Formula; Space group; Case; Functional; Remark; Result
4H-SiC (P63mc) doped with phosphorus to 3.0×10²¹ cm⁻³ (6.25% of the carbon sites); -; periodic array of neutral dopants, site beside 4 Si (hexagonal), at the undoped r2SCAN lattice, site symmetry 3m, no spin-orbit coupling; LAK on r2SCAN geometries; "not checked against measurements; another form is close in energy, and other methods may prefer it; its carriers are neither clearly free nor bound"; "computed mean energy of the impurity band in the gap (above the valence band edge) 2.20 eV; computed bottom of the impurity band in the gap (above the valence band edge) 1.12 eV; computed top of the impurity band in the gap (above the valence band edge) 2.78 eV; filling of the impurity band in the gap 50 %; share on P of the impurity band in the gap 9 %; share on P's neighbors of the impurity band in the gap 33 %"
single Cu adatom on the Ru(0001) surface alloy with 25 at.% Ni in the outermost layer; -; -; r2SCAN+rVV10; the added element's arrangement is assumed; "distance to the nearest Ni atom (at its lowest site) 2.36 Å; height above the clean surface's outermost atom (at its lowest site) 1.83 Å; Bader charge (at its lowest site) 0.05 e; magnitude of its Hirshfeld spin moment (at its lowest site) 0.00 μB"
the reaction CH3CH(CH)NCHCNC(CH2)CH2* + O* → CH3CH(C)NCHCNC(CH2)CH2* + OH* on Ni(111); -; -; RPBE//rev-vdW-DF2; not checked against measurements; reaction energy (each species adsorbed separately) 0.02 eV
Ag; Fm-3m; -; r2SCAN meta-GGA; not checked against measurements; product ρλ of resistivity and mean free path (constant mean free path) 8.51 ×10⁻¹⁶ Ω m²
gas-phase electron-impact dissociative ionization W(C6H6) + e⁻ → W⁺ + C6H6 + 2e⁻; -; -; B2GP-PLYP-D3(BJ)//ωB97X-D3(BJ); "not checked against measurements; a ground state's spin is unsure"; thermochemical threshold energy at 0 K 10.01 eV
Al(C2H5)2(MeCp) adsorbed on Al/Sc-terminated Al3Sc(111); -; -; rev-vdW-DF2; -; "zero-point energy change on adsorption -0.05 eV; net Bader charge on the adsorbate -0.60 e; work function change on adsorption (one adsorbate per 2.03 nm²) -0.32 eV; highest harmonic wavenumber of the adsorbate 3132 cm-1"
short-circuited TiC(111)/wz-Al0.67Sc0.33N(0001)/TiC(111) heterostructure with each electrode terminated by its C plane; -; 8 cation planes thick, ordered alloy with zigzag chains of the rarer cation, rock-salt TiC strained to fit the film, single domain; LDA on r2SCAN+rVV10 geometries; "the same calculation in HSE06 missed its lab check; the electrode is strained by up to 7.1%; an electrode reconstructed; an interface reacted; a band edge is near the Fermi level in r2SCAN+rVV10, so carriers may spill into the film"; "electron barrier (interface that the polarization points away from) 2.44 eV; electron barrier (interface that the polarization points toward) 1.08 eV; hole barrier (interface that the polarization points away from) -0.08 eV; hole barrier (interface that the polarization points toward) 1.28 eV"
gaseous Ga(allyl)Me2; -; name: (allyl)dimethylgallium; ωB97M-V//ωB97X-D3(BJ); -; "C 2p share of the orbital emptied by vertical ionization 84 %; Ga 4p share of the orbital emptied by vertical ionization 7 %; root-mean-square radius of the orbital emptied by vertical ionization 1.9 Å"
Si(100)-(2×1), with one H on each dimer atom; -; reaction Ge2H6 → GeH2(GeH3)* + H* (opening one of the surface's Si-Si bonds), 1.18 nm² cell, gas at 10 Pa; transition-state theory on rev-vdW-DF2//r2SCAN+rVV10; this method missed its lab check on sticking probabilities; "log10 of the net rate per site in s⁻¹, ignoring competing reactions (150 °C) -20.1; log10 of the net rate per site in s⁻¹, ignoring competing reactions (250 °C) -16.1; log10 of the net rate per site in s⁻¹, ignoring competing reactions (350 °C) -13.4; log10 of the net rate per site in s⁻¹, ignoring competing reactions (450 °C) -11.3"
the reaction Ir(Me-amd)(CO)2* → Ir(Me-amd)(CO)* + CO* on Al/Ir-terminated IrAl(110); -; Me-amd: N,N'-dimethylacetamidinate; harmonic transition-state theory on optB88-vdW//rev-vdW-DF2; the same calculation in rev-vdW-DF2 missed its lab check on barriers; "log10 of the forward rate constant in s⁻¹ (200 °C) 9.5; log10 of the forward rate constant in s⁻¹ (300 °C) 10.2; log10 of the forward rate constant in s⁻¹ (400 °C) 10.8; log10 of the backward rate constant in s⁻¹ (300 °C, per site at unit coverages) 3.6; log10 of the reaction probability per collision from the gas (300 °C) 0.0"
polar orthorhombic (Pca21) Hf0.5Zr0.5O2 with Gd on 6.25% of the cation sites and compensating vacancies on 1.56% of the O sites; -; (111) film at +1% biaxial strain, one quasi-random Hf15Zr15Gd2O63 cell, single domain, axis 1 the long one and 3 along the polarization as counted from fluorite; DFT (PBEsol); not checked against measurements; piezoelectric constant d33,f of a clamped film (along its normal) -1.25 pm/V
cubic N1 Ta1; Fm-3m; random distribution of Al on the Ta sublattice, 5.8 per 100 lattice sites, or 12% of the Ta sites; DFT (PBEsol); the perfect host distorts too; "shortest distance from Al to the nearest Al 2.87 Å; shortest distance from Al to the nearest Ta 3.00 Å; shortest distance from Al to the nearest N 1.94 Å; shortest distance from Ta to the nearest Ta 2.74 Å; shortest distance from Ta to the nearest N 2.10 Å; shortest distance from N to the nearest N 2.70 Å"